DFT results

Compound	Symmetry	Case	Method	Remark	Substitution energy [eV]
SrAg2Si2	I4/mmm	Sn substituting for Si, 1 in 10	DFT-PBE	-	0.05
LaLi3CSe	Cm	P atom occupying a Se lattice site (P(Se)), on 1 of 4 sublattice sites	vdW-DF-cx	doubtful: it includes the strain energy of another functional's geometry	1.94
2H-WS2	P63/mmc	P substituting for S, 1 in 16	r2SCAN+rVV10	doubtful: it includes the strain energy of another functional's geometry	1.93
Al6O	R-3m	F atom occupying an O lattice site (F(O)), on 1 of 4 sublattice sites	DFT-PBEsol	-	1.48
ordered Ge1.5Si1.5C	P3m1	Sb atom occupying a Ge lattice site (Sb(Ge)) (next to 1 Ge and 3 Si), on 1 of 12 sublattice sites	LAK	doubtful: it includes the strain energy of another functional's geometry	1.65
Ta2ZrC3	P-3m1	Sc atom occupying a Zr lattice site (Sc(Zr)), on 1 of 4 sublattice sites	optB86b-vdW	doubtful: it includes the strain energy of another functional's geometry	-0.01
CrZr2B2	P4/mbm	Hf atom occupying a Zr lattice site (Hf(Zr)), on 1 of 12 sublattice sites	PET-OMat-S (machine-learned potential)	not the ground state	-0.15
Al4Ga2As2PSb3	Pm	Si atom occupying a Ga lattice site (Si(Ga)) (next to 1 As, 1 P and 2 Sb), on 1 of 4 sublattice sites	MACE-MPA-0 (machine-learned potential)	-	0.78
AlTiO3	R-3	Zr atom occupying a Ti lattice site (Zr(Ti)), on 1 of 8 sublattice sites	DFT-PBE	-	-0.26
lutetium trifluoride	P-3m1	Cd atom occupying a Lu lattice site (Cd(Lu)), biaxial ε_∥ = +1.2% on (0001), doping level 1/9	MACE-MPA-0 (machine-learned potential)	-	8.95
Al2InSrAs	P3m1	Pb atom occupying an As lattice site (Pb(As)), on 1 of 6 sublattice sites	DFT-PBEsol	-	0.93
α-chromium metal	-	substitutional Ti (Ti(Cr)), on 1 of 32 sublattice sites	DFT-PBE	doubtful	-0.13
MoTi2HfN4	P3m1	Nb atom occupying a Hf lattice site (Nb(Hf)), on 1 of 4 sublattice sites	PET-OMat-S (machine-learned potential)	-	1.03
Al5Mo	C2/c	Pb atom occupying an Al lattice site (Pb(Al)) (next to 10 Al and 2 Mo), on 1 of 30 sublattice sites	PET-MAD-S 1.6 (machine-learned potential)	-	2.56
ordered Sn0.125Si0.375Ge0.5	P3m1	As atom occupying a Ge lattice site (As(Ge)) (site 3 of 4), on 1 of 16 sublattice sites	DFT-PBEsol	-	0.45
ordered Sn0.5Ge0.25Si0.25O2	C2/m	In atom occupying a Sn lattice site (In(Sn)), on 1 of 6 sublattice sites	DFT (LDA)	-	2.13
WHfCGe	R3m	B atom occupying a C lattice site (B(C)), on 1 of 7 sublattice sites	DFT-PBEsol	-	0.08
WMoB4	R3m	Se substituting for B (site 2 of 4), 1 in 16	SevenNet-l3i5 (machine-learned potential)	-	3.48
anti-NiAs-type rhodium monoboride	-	S atom occupying a B lattice site (S(B)), on 1 of 16 sublattice sites	DFT-PBEsol	doubtful	2.80
lithium chloride	R-3m	Cd atom occupying a Li lattice site (Cd(Li)), biaxial ε_∥ = +1% on (111), doping level 1/16	MACE-MPA-0 (machine-learned potential)	-	2.61
ordered In0.25Ga0.75Se0.75S0.25	P3m1	Cd atom occupying an In lattice site (Cd(In)), on 1 of 4 sublattice sites	DFT (r2SCAN)	doubtful: it includes the strain energy of another functional's geometry	1.18
lithium orthothioborate	Pnma	Ge atom occupying a B lattice site (Ge(B)), on 1 of 4 sublattice sites	DFT-PBEsol	-	1.20
SnNbS2	P6_3/mmc	Mn atom occupying a Sn lattice site (Mn(Sn)), on 1 of 8 sublattice sites	WC	doubtful: it includes the strain energy of another functional's geometry	1.12
orthorhombic ruthenium diboride	-	Ag atom occupying a Ru lattice site (Ag(Ru)), on 1 of 16 sublattice sites	DFT-PBEsol	-	4.55